r2SCAN+rVV10 run on rock-salt SrSe (Fm-3m), (210) surface, ending in SrSe over SrSe finished: outer atoms move out from slab middle (Sr) = -0.13 Å, outer atoms move out from slab middle (Se) = 0.02 Å